DFT results

At the r2SCAN with HSE06 band edges level, the V_{Ti} defect in lithium hexatitanate [C2/m] (Wyckoff site 4i, x = 0.23, y = 0, z = 0.77) (remark: further charges may be stable) shows a transition level above valence band (+4/+3) of 0.86 eV, a transition level below conduction band (+4/+3) of 3.77 eV, a transition level above valence band (+3/+2) of 1.17 eV, a transition level below conduction band (+3/+2) of 3.45 eV, a transition level above valence band (+2/-1) of 1.34 eV and a transition level below conduction band (+2/-1) of 3.29 eV.
At the r2SCAN with HSE06 band edges level, the V_{In} defect in calcite-type indium borate (defect formation energy minimized over growth conditions) (remark: further charges may be stable) shows a formation energy with Fermi level at valence band top (charge +1) of 6.93 eV, a formation energy with Fermi level at valence band top (charge 0) of 8.03 eV, a formation energy with Fermi level at valence band top (charge -1) of 9.57 eV, a formation energy with Fermi level at valence band top (charge -2) of 10.03 eV and a formation energy with Fermi level at valence band top (charge -3) of 12.71 eV.
At the r2SCAN+rVV10 level, BeHg2Te3(110) [Cmc21] (outermost layer Te, subsurface HgBeTe, from the bulk band edges) shows an electron affinity of 4.29 eV.
At the PBE0 level, S_{O}-In_{Hf} in monoclinic hafnium oxide [P21/c] (remark: In_Hf–S_O(+5) can rearrange into a lower defect; In_Hf–S_O(+5) may not be converged; the host may rearrange around S_O(+6); S_O(+6) may not be converged; a level of In_Hf–S_O may be missing) shows a binding energy (positive if they attract) (In_Hf(-1) + S_O(+6) → In_Hf–S_O(+5)) of 2.00 eV.